Calculated properties

Q: What does a mean-field microkinetic model on rev-vdW-DF2 (worse than guessing on published processes) give for thermal ALD of Rh on Rh(111) from Rh(Me-amd)(CO)2, then HCOOH (doses: 10 Pa for 2 s then 100 Pa for 10 s, with 5 s purges, Me-amd: N,N'-dimethylacetamidinate) (remark: this model missed its lab check; the model has no sink for the precursor's carbon, so any that stays limits growth; no growth of Rh, with solid C favoured; that may be false, as this functional puts deposition too far uphill)?
A: The net number of Rh atoms deposited per unit area per cycle at 100 °C is 0.00 atoms/nm² and the net number of Rh atoms deposited per unit area per cycle at 200 °C is 0.0058 atoms/nm².

Task: estimate the a mean-field microkinetic model on rev-vdW-DF2 (worse than guessing on published processes) result for thermal ALD of RhSi on Si-terminated MnP-type RhSi(011) (axes b < a < c) from RhH(PF3)4, then Si3H8 (doses: 10 Pa for 2 s then 100 Pa for 10 s, with 5 s purges) (remark: this model missed its lab check; growth from the precursor alone may be false; no growth of RhSi, with solid SiP favoured; that may be false, as this functional puts deposition too far uphill; not yet steady).
Answer: net number of Rh atoms deposited per unit area per cycle at 300 °C 0.075 atoms/nm² and net number of Si atoms deposited per unit area per cycle at 300 °C 0.10 atoms/nm²